First-principles data

r2SCAN meta-GGA predicts that tetragonal WMo<sub>6</sub> [I4/mmm] (remark: doubtful) has a near-Fermi-level density of states (DOS, window half-width ≈ 0.2 eV) of 0.509 states/eV per atom.

vdW-DF-cx predicts that TiFe4Ir [F-43m] (+2.4% uniaxial strain along [001]) has a near-Fermi-level density of states (DOS, window half-width ≈ 0.2 eV) of 1.201 states/eV per atom, a spin polarization ratio near the Fermi energy of -12.14 % and a largest atomic spin magnetic moment of 1.693 μB.

DFT (PBEsol) gives rhombohedral PbBeSTe [R3m] (pressure: 0.5 GPa) a near-Fermi-level density of states (DOS, window half-width ≈ 0.2 eV) of 0.264 states/eV per atom.

HSE06 hybrid DFT gives monoclinic Ga<sub>4</sub>AlN<sub>3</sub>As<sub>2</sub> [Cm] a near-Fermi-level density of states (DOS, window half-width ≈ 0.2 eV) of 0.017 states/eV per atom.

OFR2 predicts that NbSn2SSe5 [P3m1] has a near-Fermi-level density of states (DOS, window half-width ≈ 0.2 eV) of 0.288 states/eV per atom.

HISS gives MnFeRhGe [F-43m] (-1.6% biaxial strain in the (111) plane) (remark: doubtful: the cells may be in different spin or electronic states, so their differences needn't come from the stated change) a near-Fermi-level density of states (DOS, window half-width ≈ 0.2 eV) of 0.259 states/eV per atom, a spin polarization ratio near the Fermi energy of 19.33 % and a largest atomic spin magnetic moment of 3.935 μB.

DFT-LDA gives Fe3Pt4Si [I4/mmm] a near-Fermi-level density of states (DOS, window half-width ≈ 0.2 eV) of 0.830 states/eV per atom, a spin polarization ratio near the Fermi energy of -51.36 % and a largest atomic spin magnetic moment of 2.877 μB.

vdW-DF-cx gives tetragonal WIrCu [I4mm] a near-Fermi-level density of states (DOS, window half-width ≈ 0.2 eV) of 0.679 states/eV per atom and a mean Fermi velocity ⟨v<sub>F</sub>⟩ of 2.866 10⁵ m/s.

GAM gives orthorhombic KCaSn<sub>2</sub>O<sub>6</sub> [Cmmm] (lattice parameters set to KCaNb<sub>2</sub>O<sub>6</sub> values) a near-Fermi-level density of states (DOS, window half-width ≈ 0.2 eV) of 0.712 states/eV per atom.

r2SCAN meta-GGA gives orthorhombic CoAgPtNiAl<sub>4</sub> [Pmmm] a near-Fermi-level density of states (DOS, window half-width ≈ 0.2 eV) of 0.314 states/eV per atom, a spin polarization ratio near the Fermi energy of -16.75 % and a largest atomic spin magnetic moment of 1.104 μB.

r2SCAN meta-GGA predicts that CsRbCd2Bi2 [P4mm] has a near-Fermi-level density of states (DOS, window half-width ≈ 0.2 eV) of 0.090 states/eV per atom, a VRH shear modulus G of 8.38 GPa, a Hill-averaged Young's modulus of 21.66 GPa, an elastic stiffness constant C<sub>11</sub> of 36.84 GPa, an elastic stiffness constant C<sub>12</sub> of 9.72 GPa and an elastic stiffness constant C<sub>13</sub> of 11.16 GPa.

r2SCAN meta-GGA gives orthorhombic Hf<sub>3</sub>GeO [Cmcm] (uniaxial [100] strain of -2.4%) (remark: doubtful: the k-mesh, or the interpolation on it, may be too coarse) a near-Fermi-level density of states (DOS, window half-width ≈ 0.2 eV) of 0.274 states/eV per atom.